First-principles data

With a collision-limit estimate on r²SCAN-D4//PBE0-D3(BJ), we obtain for the gas-phase reaction Pb(OH)3 → Pb(OH)2 + OH (remark: not checked against measurements) a log10 k∞ (s⁻¹), upper bound, 200 °C of 4.7, a log10 k∞ (s⁻¹), upper bound, 300 °C of 6.7 and a log10 k∞ (s⁻¹), upper bound, 400 °C of 8.2. Calculations on the gas-phase reaction SiH3 → SiH2 + H with a collision-limit estimate on r²SCAN-D4//PBE0-D3(BJ) (remark: not checked against measurements) yield a log10 k∞ (s⁻¹), upper bound, 200 °C of -18.9, a log10 k∞ (s⁻¹), upper bound, 300 °C of -12.8 and a log10 k∞ (s⁻¹), upper bound, 400 °C of -8.5. With a collision-limit estimate on ωB97M(2)//PBE0-D3(BJ), we obtain for the gas-phase reaction Ru(CO)4(py) → Ru(CO)3(py) + CO (py: pyridine) (remark: not checked against measurements) a log10 k∞ (s⁻¹), upper bound, 200 °C of 5.1, a log10 k∞ (s⁻¹), upper bound, 300 °C of 7.3 and a log10 k∞ (s⁻¹), upper bound, 400 °C of 8.8. Calculations on the gas-phase reaction GaMe2(CF3) → GaMe(CF3) + Me with a collision-limit estimate on ωB97M(2)//PBE0-D3(BJ) (remark: not checked against measurements) yield a log10 k∞ (s⁻¹), upper bound, 200 °C of -18.6, a log10 k∞ (s⁻¹), upper bound, 300 °C of -12.3 and a log10 k∞ (s⁻¹), upper bound, 400 °C of -7.8. With a collision-limit estimate on r²SCAN-D4//PBE0-D3(BJ), we obtain for the gas-phase reaction Ag(hfac)(NCMe) → Ag(hfac) + MeCN (NCMe: acetonitrile, hfac: hexafluoroacetylacetonato) (remark: not checked against measurements) a log10 k∞ (s⁻¹), upper bound, 200 °C of 4.1, a log10 k∞ (s⁻¹), upper bound, 300 °C of 6.3 and a log10 k∞ (s⁻¹), upper bound, 400 °C of 7.9. Calculations on the gas-phase reaction ReCp(CO)2(NH3) → ReCp(CO)(NH3) + CO with a collision-limit estimate on r²SCAN-D4//PBE0-D3(BJ) (remark: not checked against measurements) yield a log10 k∞ (s⁻¹), upper bound, 200 °C of -14.5, a log10 k∞ (s⁻¹), upper bound, 300 °C of -8.8 and a log10 k∞ (s⁻¹), upper bound, 400 °C of -4.8. With a collision-limit estimate on r²SCAN-D4//PBE0-D3(BJ), we obtain for the gas-phase reaction SnCl3(OAc) → SnCl3 + OAc (remark: not checked against measurements) a log10 k∞ (s⁻¹), upper bound, 200 °C of -15.2, a log10 k∞ (s⁻¹), upper bound, 300 °C of -9.1 and a log10 k∞ (s⁻¹), upper bound, 400 °C of -4.8. With a collision-limit estimate on ωB97M(2)//PBE0-D3(BJ), we obtain for the gas-phase reaction Sc(OEt)3 → Sc(OEt)2 + OEt (remark: not checked against measurements) a log10 k∞ (s⁻¹), upper bound, 200 °C of -33.1, a log10 k∞ (s⁻¹), upper bound, 300 °C of -24.1 and a log10 k∞ (s⁻¹), upper bound, 400 °C of -17.7. Calculations on the gas-phase reaction ScCp2(OSiMe3) → ScCp2 + OSiMe3 with a collision-limit estimate on ωB97M(2)//PBE0-D3(BJ) (remark: not checked against measurements) yield a log10 k∞ (s⁻¹), upper bound, 200 °C of -38.6, a log10 k∞ (s⁻¹), upper bound, 300 °C of -28.4 and a log10 k∞ (s⁻¹), upper bound, 400 °C of -21.2. With a collision-limit estimate on ωB97M-V//PBE0-D3(BJ), we obtain for the gas-phase reaction Co(hfac)2 → Co(hfac) + hfac (hfac: hexafluoroacetylacetonato) (remark: not checked against measurements) a log10 k∞ (s⁻¹), upper bound, 200 °C of -28.5, a log10 k∞ (s⁻¹), upper bound, 300 °C of -19.8 and a log10 k∞ (s⁻¹), upper bound, 400 °C of -13.6. With a collision-limit estimate on PBE0-D3(BJ), we obtain for the gas-phase reaction YCp3(CO) → YCp3 + CO (remark: not checked against measurements; at the collision or kT/h limit) a log10 k∞ (s⁻¹), upper bound, 400 °C of 13.1. With a collision-limit estimate on ωB97M-V//PBE0-D3(BJ), we obtain for the gas-phase reaction InHCl2 → InHCl + Cl (remark: not checked against measurements) a log10 k∞ (s⁻¹), upper bound, 200 °C of -25.9, a log10 k∞ (s⁻¹), upper bound, 300 °C of -18.5 and a log10 k∞ (s⁻¹), upper bound, 400 °C of -13.2.